Calculated properties

Compound & Case & Theory & Remark & Result \\
\hline
non-crystalline In-Zn oxide of metal composition In:Zn = 1:1 & O atom (bonded to 3 In and 1 Zn; 2.80 Å from the defect) at interstitial H (charge -1; as H on metal; nearest metals In at 1.7 Å, In at 1.9 Å, In at 2.7 Å, In at 2.8 Å and In at 3.4 Å) & HSE06 on r2SCAN geometries & such values missed their lab check; a learned potential made the glass; usually not the lowest form at this charge & electric quadrupole coupling constant C_Q of the O-17 nucleus 2.61 MHz \\
hydrogenated amorphous SiCN with 39 atomic percent hydrogen (simulated as Si36N22C28H54) & reaction Si-H + CH3OH → Si-OCH3 + H2 of one molecule with one Si-H bond, at one 1.49 Å bond picked for a low product, with the attacked Si bonded to 1 H, 1 N and 2 C, and the leaving H to 1 Si & PBE0-D3(BJ) on r2SCAN+rVV10 geometries & barely checked against measurements; the glass is a bond-switching model; probably about 0.2 eV too low, to judge by coupled cluster on molecules & E(TS) − E(free molecule) − E(empty glass) 1.25 eV; activation energy relative to the molecule's lowest-energy state next to the bond 1.80 eV \\